Calculated properties

Crystal & Method & Remark & Log10 of the rate constant in cm³ molecule⁻¹ s⁻¹ (100 °C, high-pressure limit) & Log10 of the rate constant in cm³ molecule⁻¹ s⁻¹ (200 °C, high-pressure limit) & Log10 of the rate constant in cm³ molecule⁻¹ s⁻¹ (300 °C, high-pressure limit) & Log10 of the rate constant in cm³ molecule⁻¹ s⁻¹ (400 °C, high-pressure limit) \\
\hline
the gas-phase protolysis NbCl5 + PH3 → Nb(PH2)Cl4 + HCl & transition-state theory with Eckart tunneling on r²SCAN-D4//ωB97X-D3(BJ) & the same calculation in ωB97M-V missed its lab check on rates & -24.4 & -22.0 & -20.4 & -19.3 \\